{"formula": "ordered Ga₁.₅Al₀.₅O₃", "sg": "Cm", "case": "sheared by +3% between the [100] and [010] axes", "xc": "rSCAN", "electron band mass [m₀]": 0.28}
{"formula": "ordered Ta₀.₅Nb₀.₅SbO₅", "sg": "Pm", "case": "under biaxial strain of -2.4% in the (001) plane", "xc": "DFT-PBEsol", "electron band mass [m₀]": 0.53}